First-principles data

## [In(H2O)6]^3+ + C4H2O4^2- = [In(C4H3O4)(OH)(H2O)4]^+ + H2O (aqueous), ligand, in any protonation state: maleate
ωB97M-V/SMD//B3LYP-D4 with 12 explicit outer waters plus a DLPNO-CCSD(T) correction found without them results
remark: the same calculation in ωB97M-V/SMD missed its lab check; the method's mean absolute error on like measurements is 2.3 log units
base-10 logarithm of the binding constant K at 25 °C: 7.1

## aqueous complexation reaction [Ru(H2O)6]³⁺ + C2F3O2⁻ = [Ru(C2F3O2)(H2O)5]²⁺ + H2O, ligand, in any protonation state: trifluoroacetate
LC-ωPBE-D3(BJ)/SMD//B3LYP-D4 with no outer waters results
remark: the same calculation in ωB97M-V/SMD missed its lab check; the method's mean absolute error on like measurements is 8.8 log units
base-10 logarithm of the binding constant K at 25 °C: 8.5

## the aqueous equilibrium [MoCl(H2O)5]²⁺ + Cl⁻ ⇌ [MoCl2(H2O)4]⁺ + H2O
LC-ωPBE-D3(BJ)/SMD//B3LYP-D4 with no outer waters results
remark: the same calculation in ωB97M-V/SMD missed its lab check; the method's mean absolute error on like measurements is 8.8 log units
base-10 logarithm of the binding constant K at 25 °C: 11.6

## [CdF2(H2O)4](aq) + F⁻(aq) ⇌ [CdF3(H2O)2]⁻(aq) + 2 H2O
LC-ωPBE-D3(BJ)/SMD//B3LYP-D4 with no outer waters results
remark: the same calculation in ωB97M-V/SMD missed its lab check; the method's mean absolute error on like measurements is 8.8 log units
base-10 logarithm of the binding constant K at 25 °C: 10.1